Calculated properties

We ran r2SCAN meta-GGA on the B12 Os3 V5(0001) surface in P-6m2 and found that its surface energy σ is 3.26 J/m^2.
We ran r²SCAN+rVV10 on Fe1 Sc1 Se3 in P-1 and found that its max. atomic moment is 3.36 μ_B, its magnetization is 0.00 T and its magnetic energy difference ΔE = E_other − E_FM (lowest-energy other order) is -391 meV per magnetic atom.
When As1 Ni1 O5 V1 in Pnma is calculated with r²SCAN+U, the shear modulus is 68 GPa and the tensile modulus is 177 GPa.
We ran r2SCAN meta-GGA on Mn1 Si2 in I4/mmm and found that its max. atomic moment is 1.43 μ_B, its magnetization is 0.00 T, its spin polarization ratio at the Fermi energy (absolute value) is 0.00 % and its magnetic energy difference ΔE = E_other − E_FM (lowest-energy other order) is -19.3 meV per magnetic atom.
When Cu1 Ga2 O4 in I41/amd is calculated with r²SCAN+U, the shear modulus is 76 GPa and the tensile modulus is 201 GPa.
We ran r²SCAN+rVV10 on Al1 In1 Nb1 Se5 in P1 and found that its atomic volume is 25.1 Å^3/atom.
We ran r²SCAN+rVV10 on B1 Cr2 In1 S6 in P42/nnm and found that its max. atomic moment is 2.82 μ_B, its magnetization is 0.00 T, its spin polarization ratio at the Fermi energy (absolute value) is 0.00 % and its magnetic energy difference ΔE = E_other − E_FM (lowest-energy other order) is -11 meV per magnetic atom.
We ran r2SCAN meta-GGA on La2 O4 Sc1 in I4/mmm (no spin) and found that its atomic volume is 14.7 Å^3/atom.
When Br2 Sr1 in P42/mnm is calculated with r2SCAN meta-GGA, the calculated E_g^dir is 5.11 eV.
We ran r²SCAN+rVV10 on Ag2 Ge1 Hg2 O5 in C2 and found that its atomic volume is 15.0 Å^3/atom.
When Cu1 Mg1 Mn1 Pt1 Se4 in P-3m1 is calculated with r²SCAN+rVV10 (remark: the magnetic order is undecided), the total magnetic moment per atom is 0.12 μ_B/atom.
When Cu1 Hf1 O5 Sn1 in P21/c is calculated with r²SCAN+rVV10, the max. atomic moment is 0.64 μ_B, the magnetization is 0.00 T and the magnetic energy difference ΔE = E_other − E_FM (lowest-energy other order) is -19 meV per magnetic atom.
When O4 Rh1 V1 in Cmcm is calculated with r2SCAN meta-GGA, the total magnetic moment per atom is 0.00 μ_B/atom.
We ran r²SCAN+U+rVV10 on Bi1 Co2 Ga1 O5 in Pca21 and found that its formation energy is -1.46 eV per atom.
When Ba1 Ca2 F4 H1 Mn1 P1 in R3m is calculated with r2SCAN meta-GGA, the atomic volume is 16.6 Å^3/atom.
When Ca3LaMnBi5 in R-3m is calculated with r2SCAN meta-GGA, the total magnetic moment per atom is 0.00 μ_B/atom.
When Cu2 O4 Ta1 in P21/c is calculated with r2SCAN meta-GGA, the formation energy is -1.84 eV per atom.
When SrPb(SeO4)2 in I-4 is calculated with HSE06 hybrid DFT, the calculated E_g^dir is 5.35 eV.
We ran r²SCAN+rVV10 on Br1 F5 in P-1 and found that its calculated band gap E_g is 4.33 eV.
When HfZnP in C2/c is calculated with r²SCAN+rVV10, the ρ_calc is 9.13 g cm⁻³, the formation energy with respect to competing phases is 90 meV atom⁻¹, the E_coh per atom is 4.85 eV per atom and the DOS at the Fermi level is 0.33 per eV per atom.
When Cr6Co3NiSi2C2 in Ima2 is calculated with r2SCAN meta-GGA, the total magnetic moment per atom is 0.00 μ_B/atom.
We ran r2SCAN meta-GGA on CaYFe2Ge2Si2 in Amm2 and found that its max. atomic moment is 1.98 μ_B, its magnetization is 0.00 T and its spin polarization ratio at the Fermi energy (absolute value) is 0.00 %.
When C3 In5 in P-3m1 is calculated with r2SCAN meta-GGA, the atomic volume is 22.9 Å^3/atom.
When Al1 In1 N2 in I-42d is calculated with r2SCAN meta-GGA, the calculated band gap E_g is 1.81 eV. As measured, Al0.5In0.5N (alloy, wurtzite, P63mc) has an optical gap of 2.56 eV (film, sputtered on sapphire, degenerate n-type 10^20-10^21 cm-3, Burstein-Moss shifted).
When Br1 Hf1 I2 in C2/m is calculated with r2SCAN meta-GGA, the atomic volume is 36.7 Å^3/atom.
We ran r²SCAN+rVV10 on Be1 Hg3 Se4 in I-42m and found that its B_0 is 59 GPa.
When Sn1 V6 Zn1 in R-3m is calculated with r2SCAN meta-GGA, the ρ_calc is 6.87 g cm⁻³, the formation energy with respect to competing phases is 6 meV atom⁻¹ and the E_coh per atom is 4.19 eV per atom.
We ran r2SCAN meta-GGA on Sc3Fe2Si3 in Cmcm and found that its max. atomic moment is 1.81 μ_B, its magnetization is 0.00 T, its spin polarization ratio at the Fermi energy (absolute value) is 0.00 % and its magnetic energy difference ΔE = E_other − E_FM (lowest-energy other order) is -85 meV per magnetic atom.
When Co1 Mn3 Si4 in R3 is calculated with r2SCAN meta-GGA, the B_0 is 187 GPa.
We ran r²SCAN+rVV10 on La1 S4 V1 in P21/c and found that its formation energy is -1.53 eV per atom.
We ran r2SCAN meta-GGA on Al2 N1 in P63/mmc and found that its formation energy is -0.78 eV per atom.
When N6 P3 Sc1 in Pca21 (no spin) is calculated with r²SCAN+rVV10, the atomic volume is 11.6 Å^3/atom.